Within LAK on r2SCAN geometries, an O atom (bonded to 2 Ga and 1 Zn at 1.84 to 2.01 Å) in amorphous Ga-Zn oxide (Ga:Zn = 1:1) (defect-free, quenched sample 6) (remark: such values missed their lab check; a learned potential made the glass) is found to have a ¹⁷O quadrupole coupling constant (C_Q) of 5.25 MHz.
A Ga atom (bonded to 5 O; 3.39 Å from the defect) at interstitial H (charge -1; as H on metal; nearest metals Ga at 1.5 Å, Ga at 2.6 Å, Ga at 2.6 Å, Ga at 2.7 Å and Ga at 3.4 Å) in Ga2O3 in the amorphous state was studied in LAK on r2SCAN geometries (remark: such values missed their lab check; a learned potential made the glass; usually not the lowest form at this charge), where its gallium-71 quadrupolar coupling C_Q equals -27.2 MHz.
Within r2SCAN+rVV10, the band of the antisymmetric Si-C stretch of CH3 bonded to Si (mixed with the rock of CH3 bonded to Si; one mode per cell) at the reacting site after the step SiMe3(NMe2) → SiMe3* + NMe2* on bare Ag(111) (1.2 nm² cell) (remark: not checked against measurements; the product may have lower forms) is found to have an IIR per cell (E ⊥ surface) of 0.0 km/mol.
bismuth-doped In2O3 (Ia-3) with [Bi_In] = 1.9×10²¹ cm⁻³ (6.25% of that sublattice) (periodic array of neutral dopants, site beside 6 O, at the undoped r2SCAN lattice, site symmetry -3) was studied in r²SCAN (remark: not checked against measurements; another form is close in energy, and other methods may prefer it), where its avg. NN bond length at the Bi atom equals 2.324 Å, its magnitude of the Bi off-centring from the lattice site equals 0.00 Å, its ⟨dNN⟩ of the replaced atom in the pure host equals 2.183 Å, its mean linear strain ε_lin if the fixed-cell constraint were released equals 0.599 %, its (Δa/a)/N_dopant equals 3.14 Å³ and its calculated change in Eg due only to the lattice strain from the dopants equals -0.102 eV.